HfZrTi2P2 in I4mm | HSE06 | E_form -1.3 eV/atom
Rh2PdZn3 in P4/mmm, -0.5% biaxial strain in the (100) plane | LDA | D(E) averaged from about 0.2 eV below to about 0.2 eV above E_F 0.421 states/eV per atom
tetragonal lead dioxide in #141, +1.5% biaxial strain in the (100) plane | r2SCAN | softest optical mode frequency at q = 0 (negative if unstable) 88.09 1/cm
cubic HfTa₃CN₃ in #221, on the lattice of HfZr3CN3 | r2SCAN-L | D(E) averaged from about 0.2 eV below to about 0.2 eV above E_F 0.472 states/eV per atom
trigonal Ca₃Mg₂Cu₂As₄ in #164 | HSE06 | softest optical mode frequency at q = 0 (negative if unstable) 61.84 1/cm
trigonal HgCd₃SeTe₃ in #156 | LDA | G_H 14.34 GPa | VRH Young's modulus 39.05 GPa | second-order elastic constant C11 67.03 GPa | second-order elastic constant C12 40.27 GPa | second-order elastic constant C13 32.65 GPa | second-order elastic constant C33 78.66 GPa
tetragonal LiCd₂AlO₄ in #121, on the lattice of LiZn2AlO4 | DD-r2SCANH | computed lowest direct band-gap energy E_dir 4.281 eV
SnZnSeTe in Pm | PBEsol | V/N 28 Å^3/atom
cubic HfCu₄Zn in #216 | HISS | computed bandgap 0.0 eV
tetragonal ScTi₄Cu in #123 | r2SCAN | E_form 0.0 eV/atom
rhombohedral Ga₃Al₂N₂P₃ in #160 | HSE06 | V/N 17 Å^3/atom
hexagonal AgLa₂C₃O₉F in #187 | r2SCAN+D3(BJ) | E_form -2.4 eV/atom
rhombohedral Sc₂CS in #160 | vdW-DF | V/N 16 Å^3/atom
hexagonal AgCuAl₂O₄ in #187 | TASK (remark: doubtful) | hole effective mass (harmonic mean over directions) 6.984 mₑ
Sr4Sc4In3Ga in I4mm, +1% uniaxial strain along [110] | HISS | energy relative to the unstrained structure 0.701 meV atom⁻¹ | tension-positive uniaxial stress 0.719 GPa
rhombohedral LiLu₂NbO₆ in #146 | PBEsol (remark: without LO-TO splitting) | highest phonon wavenumber at q = 0 (without LO–TO splitting) 710 1/cm
orthorhombic HfTa₃C₄ in #65 | PBEsol | D(E) averaged from about 0.2 eV below to about 0.2 eV above E_F 0.297 states/eV per atom | G_H 225.1 GPa | VRH Young's modulus 547.4 GPa | ν_VRH 0.216 | speed of sound (longitudinal, polycrystalline) 6.604 km/s | speed of sound (shear waves, polycrystal) 3.976 km/s
Ga2SbP in I-42d | HSE06 (remark: without LO-TO splitting) | highest phonon wavenumber at q = 0 (without LO–TO splitting) 360 1/cm
rhombohedral TlHF₂ in #166, +1% uniaxial strain along [0001] | r2SCAN | V/N 19 Å^3/atom
α-bismuth ferrite, -1.5% uniaxial strain along [0001] | HSE06 | computed bandgap 3.4 eV
rhombohedral NaInS₂ in #166, on the lattice of NaInSe2 | HSEsol | computed bandgap 2.3 eV [experiment: unstrained NaInS2 (R-3m): band gap = 2.3 eV]
α-rubidium telluride in #62 | r2SCAN+D3(BJ) | average electronic part of the relative permittivity 3.632 | n_avg (long-wavelength limit, mean over directions) 1.906
In2Te5 in I4/m | PBEsol (remark: doubtful) | average electronic part of the relative permittivity 16.25 | n_avg (long-wavelength limit, mean over directions) 4.031
monoclinic YAgO₂ in #10 | r2SCAN | CBM effective mass 0.41 mₑ